A nanosheet of GeI2LaY (+1.5% biaxial strain in its plane) was studied in PBE (remark: doubtful), where its IP equals 4.90 eV.

Within PBEsol, Ge2Si3 in R3m (+3% biaxial strain in the (0001) plane) is found to have a strain energy of 22.18 meV/atom and an average in-plane stress (tensile positive) of 5.374 GPa.

monoclinic C2N2Se2Sr in C2/c was studied in optB88-vdW (remark: doubtful), where its hole effective mass (harmonic mean over directions) equals 1.854 m0.

orthorhombic Ba3P4 in Fdd2 (on the lattice of Sr3P4) was studied in TASK, where its electron effective mass equals 0.91 m0.

beta-Br2Sr was studied in HSE06@PBE, where its theoretical minimum direct band gap equals 5.611 eV.

Within PBE, monoclinic Mo7N8W in P2/m (+0.5% biaxial strain in the (100) plane) is found to have a d_max from Mo to its first coordination shell of 2.200 Å and a strain perpendicular to the (100) plane of -0.359 %.

Within r2SCAN, MoSeTe in R3m (remark: doubtful: it includes the strain energy of another functional's geometry) is found to have a formation energy per atom of -0.47 eV/atom.

hexagonal InTe in P6_3/mmc (+1.6% uniaxial strain along [11-20]) was studied in LDA (remark: without LO-TO splitting), where its top zone-centre optical mode equals 213 cm-1.

cubic AgAlCl6K2 in Fm-3m (+1.6% biaxial strain in the (001) plane) was studied in PBEsol, where its electron effective mass equals 0.31 m0.

Zn2SiGeP4 in Pc was studied in r2SCAN, where its hole effective mass (harmonic mean over directions) equals 0.329 m0.

hexagonal CdSe was studied in GW (G0W0@PBE), where its theoretical band gap Eg equals 1.33 eV. As measured, it has a band gap of 1.8 eV (hexagonal).

monoclinic AlCuLa4O8 in C2/m (+2.4% biaxial strain in the (010) plane) was studied in PBE+U (remark: doubtful), where its electron effective mass equals 1.81 m0.

Within PET-OMat-S (machine-learned potential), cubic CdSe4Y2 in Fd-3m (at 2 GPa) is found to have a volume of 28.3 Å³/atom.

trigonal Cd2HgS2Se in P3m1 (-0.8% biaxial strain in the (0001) plane) was studied in PBEsol, where its strain perpendicular to the (0001) plane equals 0.737 %.

Within PBE+D3(BJ), Al2AsBi in P3m1 is found to have a minimum optical phonon frequency ω_min at the Γ point (imaginary modes negative) of 40.07 cm-1.

tetragonal AgLiO in I4/mmm (started as I4/mmm) was studied in PBE, where its formation energy per atom equals -1.03 eV/atom.

wurtzite InSb in P6_3mc (-2% biaxial strain in the (0001) plane) was studied in r2SCAN, where its strain perpendicular to the (0001) plane equals 0.953 %.

Within WC, monoclinic AsS6SbV2 in Cm is found to have a theoretical band gap Eg of 0.00 eV.

hcp Cd (at 1.5 GPa) was studied in PW91, where its D(E) averaged from about 0.2 eV below to about 0.2 eV above EF equals 0.217 states/eV per atom and its average vF equals 14.26 10⁵ m/s.

Within PBEsol, orthorhombic O6Sn2TiZr in Pmm2 (on the lattice of Pb2ZrTiO6) is found to have a theoretical band gap Eg of 1.45 eV.

TaNb2N3 in Cm (-1.6% biaxial strain in the (001) plane) was studied in r2SCAN, where its volume equals 10.6 Å³/atom.

tetragonal Br3GeMg2P in P4/mmm was studied in LDA, where its formation energy per atom equals -1.00 eV/atom.

rhombohedral Bi2S3Sb2Se3 in R3m (+1.5% uniaxial strain along [1-100], other dimensions held) was studied in PBE+D3(BJ) (remark: doubtful), where its hole effective mass (harmonic mean over directions) equals 0.457 m0.

Within PBEsol, tetragonal Al2BiSe4 in P4/nnc (on the lattice of Ga2BiSe4) is found to have an electron effective mass of 0.40 m0.